First-principles data

formula & symmetry & system & method & ρ₀λ product along a (constant mean free path approximation) [×10⁻¹⁶ Ω m²] & c-axis ρ₀λ figure of merit in the constant-mean-free-path approximation [×10⁻¹⁶ Ω m²] & resistivity scaling figure of merit ρλ (constant-λ approximation, from orientation-averaged σ) [×10⁻¹⁶ Ω m²] \\
\hline
Ag$_{2}$CaGe$_{2}$ & #139 & geometry optimized at the r²SCAN level & r2SCAN & 18.6 & 11.9 & 15.7 \\